| Crystal | System | Method | Remark | Lowest segregation energy relative to an interstitial site in bulk Al3Sc (negative = favored) [eV] |
|---|---|---|---|---|
| interstitial hydrogen at the (210)[001] Σ5 symmetric tilt grain boundary of L1₂ Al3Sc | one solute atom per 1.12 nm² | DFT (PBEsol) | not checked against measurements | -0.46 |